At the PW91 level, the (110) surface of L10 FeNi [P4/mmm] (5.2 Å film) shows a calculated Eg of 0.00 eV.
At the DFT-PBE level, the (110) surface of tetragonal Pb2MgSeTe2 [I4mm, #107] (12.6 Å thick film) shows an electron affinity of 3.91 eV.
According to DFT-PBEsol, the (111) surface of fcc cobalt (6.0 Å thick film) has a mean nearest-neighbor separation of 2.423 Å, a film thickness measured between the outermost atomic centers of 3.935 Å and a minimum distance between any two atoms of 2.423 Å.
According to DFT-PBEsol, the (11-20) surface of trigonal ordered In0.5Ga0.5Sb [P3m1, #156] (8.9 Å thick film) has a VBM depth below vacuum of 4.80 eV.
According to DFT (LDA), a (110) film of ordered Sc0.5In0.5N (~9 Å thick ({100} of the parent cubic lattice)) (remark: doubtful: the gap is so narrow that the bands may be crossed or inverted) has a calculated minimum vertical band gap of 0.601 eV.
At the DFT-r2SCAN level, substitutional S on the N site (site 3 of 4) in monoclinic Sc4In3N7 [C2/m, #12] (on 1 of 14 sublattice sites) shows an energy of substitution of 1.32 eV.
At the PBE+rVV10L level, rocksalt scandium antimonide shows a density of states within about 0.2 eV of the Fermi energy of 0.185 states/eV per atom and an average band velocity magnitude at EF of 6.607 10⁵ m/s.
At the DFT-PBE level, the (100) surface of orthorhombic VCoAg [Imm2, #44] (4.4 Å thick film) (remark: doubtful) shows a surface energy γ of 1.79 J m⁻².
At the MACE-MPA-0 (machine-learned potential) level, substitutional Br on the I site in a sheet of YCI (on 1 of 8 sublattice sites) shows an energy of substitution of -0.69 eV.
According to DFT (LDA), Zn substituting for Ga (next to 3 As and 1 Sb) in Ga3AsSb2 [P3m1] (1 in 12) has an energy of substitution of 0.29 eV.
According to DFT-PBEsol, the (001) surface of rock-salt LiCl [Fm-3m] (7.7 Å film) has an electron affinity of 1.19 eV.
According to DFT-r2SCAN, substitutional Mo on the Ti site in monoclinic TiTaSi4 [C2, #5] (on 1 of 5 sublattice sites) has a density of states within about 0.4 eV of the Fermi energy of 0.382 states/eV per atom.
At the DFT-PBEsol level, ScInAl2O6 [P-3m1] shows a B0 of 202 GPa.
According to DFT-PBEsol, the (10-10) surface of trigonal In3Al3SbP2As3 [P31m, #157] (18.6 Å thick film) has a mean nearest-neighbor separation of 2.465 Å, a film thickness measured between the outermost atomic centers of 17.52 Å and a minimum distance between any two atoms of 2.311 Å.
At the DFT-PBEsol level, filled skutterudite LaRu4P12 shows a density of states within about 0.4 eV of the Fermi energy of 0.217 states/eV per atom.
At the DFT-PBEsol level, substitutional Si on the P site in monoclinic Cs2TiPS [P2/m, #10] (on 1 of 5 sublattice sites) shows a density of states within about 0.4 eV of the Fermi energy of 0.658 states/eV per atom, a degree of spin polarisation around EF of 46.60 %, a total magnetization of the cell of 5.968 μB and a highest spin magnetic moment among all atomic sites of 0.902 μB.